Calculated properties

GaAlAs₂ (Cm), Al_Ga× center (site 1 of 2), 32-atom cell by r2SCAN -> average outward displacement of the defect's nearest neighbors -0.004 Å, largest host-atom relaxation distance 0.006 Å
ZrTa2Nb3N6 (Cm), neutral N vacancy (next to 5 Nb and 1 Zr), 36-atom cell by PBEsol -> average outward displacement of the defect's nearest neighbors 0.002 Å, largest host-atom relaxation distance 0.050 Å
Hf₃ZrN₄ (Cm), V_Hf× center (site 1 of 2), 40-atom cell by PBE -> average outward displacement of the defect's nearest neighbors 0.110 Å, largest host-atom relaxation distance 0.120 Å
MoWCo₄ (F-43m), Co_Mo× center, 24-atom cell by PBEsol -> average outward displacement of the defect's nearest neighbors -0.030 Å, largest host-atom relaxation distance 0.097 Å